First-principles data

ZrO2 with the monoclinic P21/c structure and 3.12% cationic substitution by Ce (0 GPa, Zr31CeO64 quasirandom supercell, single configuration) was studied in hybrid DFT (HSE06) (remark: not checked against measurements), where its shortest edge of the pseudocubic cell equals 5.164 Å, its middle edge of the pseudocubic cell equals 5.204 Å and its longest edge of the pseudocubic cell equals 5.338 Å.
Within B3LYP-D4/C-PCM with no outer waters, aqueous [Ru(CH3N5)2(OH)2(H2O)2]⁺ (octahedral, doublet, ligand bound by 2 ring N, protonated at ring N ×2; ligand, in any protonation state: 5-aminotetrazolate) is found to have a bond length from Ru to the ligand's ring N of 2.075 Å, a bond length from Ru to hydroxide of 1.958 Å and a bond length from Ru to water of 2.149 Å.
Within DD-PBE0 on HSE06 geometries, the H-F pair (H_i–F_O) in monoclinic ZrO2 (#14) (charge +1, spin 1/2, on the O site with 3 Zr at a mean 2.09 Å, about C1 symmetry, nucleus: O with 4 Zr at 2.17 to 2.25 Å, 2.21 Å from the atom with the most spin) (remark: this charge is never the stable one) is found to have an isotropic ¹⁷O hyperfine coupling a of -0.77 MHz, an axial ¹⁷O hyperfine coupling b (A∥ = a + 2b) of -3.16 MHz, a quadrupole coupling eQVzz/h of ¹⁷O of -0.82 MHz and a net spin on the atom (in its Voronoi cell) of 0.041 electrons.
an O2_i molecule in a-In-Ga-Zn-O at an In:Ga:Zn atomic ratio of 4:2:3 (site beside a cavity, triplet O2 when q = 0, metal-bonded through only one O, O–In bond length 2.58 Å) was studied in DD-PBE0 (remark: a learned potential made the glass; not checked against measurements, and a related check on crystals missed; one site in one model), where its effective correlation energy U equals 0.21 eV.
the Sc vacancy on Al/Sc-terminated C15 Al2Sc(110) (ideal cut, lowest-energy termination) was studied in PBEsol + transition-state theory with r²SCAN vibrations (remark: the same calculation in r2SCAN missed its lab check on pure metals' adatoms; this ideal face wouldn't be stable in equilibrium), where its log10 of the defect's own diffusion coefficient in cm²/s at 300 °C (along [-110]) equals -10.9, its log10 of the surface mass-transport diffusivity δD in cm³/s at 100 °C (along [-110], stoichiometric crystal) equals -30.7, its log10 of the surface mass-transport diffusivity δD in cm³/s at 300 °C (along [-110], stoichiometric crystal) equals -23.3 and its log10 of the surface mass-transport diffusivity δD in cm³/s at 400 °C (along [-110], stoichiometric crystal) equals -21.2.
The reaction [C2H2N3]* + MoO2Cl2 → Cl* + [C2H2N3]MoO2Cl at a full inhibitor layer of 1,2,4-triazole (bound by triazole + NH2* → C2H2N3* + NH3; 3.4 per nm²) on a-Si3N4 with 4.3 NH2/nm² and 4.3 NH/nm² (supercell area 1.16 nm², p_gas = 10 Pa) was studied in transition-state theory on r²SCAN+rVV10 (remark: not checked against measurements; an unconfirmed saddle; its edge-sharing tetrahedra may be unusually reactive; one patch of a glass that a learned potential made; the slab has a lower form; with estimated vibrations), where its log10 of the net rate per site in s⁻¹, ignoring competing reactions (250 °C) equals -6.4, its log10 of the net rate per site in s⁻¹, ignoring competing reactions (400 °C) equals -5.1 and its log10 of the net rate per site in s⁻¹, ignoring competing reactions (550 °C) equals -4.3.
NH3 adsorbed on Ru(0001) precovered with 7.9 O per nm² (1.02 nm² cell) was studied in rev-vdW-DF2 (remark: this method missed its lab check on clean surfaces), where its adsorption energy (negative if bound) equals -1.44 eV and its change in adsorption energy from the clean surface (positive if weaker) equals -0.25 eV.
Within a collision-limit estimate on ωB97M-V//PBE0-D3(BJ), the gas-phase reaction LaMe3 → LaMe2 + Me (remark: not checked against measurements) is found to have a log10 of an upper bound on the high-pressure rate constant in s⁻¹ (200 °C) of -12.3, a log10 of an upper bound on the high-pressure rate constant in s⁻¹ (300 °C) of -7.1 and a log10 of an upper bound on the high-pressure rate constant in s⁻¹ (400 °C) of -3.4.
A C atom (in CH3N; bonded to 3 H and N) of the adsorbed product of the step NMe2* → NMe* + CH3* (earlier: NMe2 is adsorbed alone) on bare Ir(111) (coverage 0.98 per nm²) was studied in RPBE ΔSCF on r²SCAN+rVV10 geometries (remark: its lab check passed, but had no case like this; the product may have lower forms), where its core-level C 1s binding energy (from the Fermi level, calibrated to one measured line) equals 285.04 eV.
A C atom (in C12H31MoN4; bonded to N and 3 C; one of 2 alike) of reacted Mo(NtBu)2(NMe2)2 (turned into C12H31MoN4 (with H from the slab, on O)) on amorphous SiO2 surface with OH at an areal density of 4.1 nm⁻² (adsorbed at a surface density of 0.34 × 10¹⁴ per cm²) was studied in r²SCAN on r²SCAN+rVV10 geometries (remark: one small patch, and a learned potential made the glass; the surface is metastable, as it has a lower form; other products may be lower), where its Bader charge of C (ground state) equals 0.44 e, its Bader charge of C (with the core hole, counting its charge) equals -0.68 e, its adsorbate's gain of Bader electrons with the core hole (which overstates the charge transfer) equals 0.07 and its range of the initial-state C 1s shifts over the like atoms (highest less lowest) equals 0.26 eV.
Mo(CO)6 adsorbed on a-InGaZnO4 slab with 6.9 surface OH per nm² (1.16 nm² surface unit cell) was studied in r²SCAN+rVV10 (remark: one patch of a glass that a learned potential made; the slab has a lower form), where its change in the cell's dipole moment on adsorption (positive if its positive end points outward) equals -0.19 e Å, its zero-point correction to the adsorption energy equals 0.02 eV and its harmonic entropy of adsorption (250 °C, 1 bar) equals -174 J/(mol K).
Within a mean-field microkinetic model on rev-vdW-DF2 (worse than guessing on published processes), thermal ALD of Ni2Si on Ni-terminated δ-Ni2Si(100) (b < a < c setting) using a NiCl2/SiH4/H2 pulse sequence (doses: 10 Pa for 2 s then 100 Pa for 10 s then 100 Pa for 10 s, with 5 s purges) (remark: this model missed its lab check; growth from the precursor alone may be false; some by-products' volatility is assumed; saturation is unsure, as dense layers rebuild the surface; by-products leave only because the model's crowding weakens their binding; unlimited, CVD-like growth from an endless supply of gas, off the film's composition; the amount may depend on the film's assumed reach) is found to have a net Ni growth per cycle (400 °C) of 62 atoms/nm² and a net Si growth per cycle (400 °C) of 120 atoms/nm².